- In6Pt4Ba (No. 187): r2SCAN worst-axis ρ0λ 27.8 ×10⁻¹⁶ Ω m²
- Au12Y2Si7 (No. 147): r2SCAN worst-axis ρ0λ 33.5 ×10⁻¹⁶ Ω m²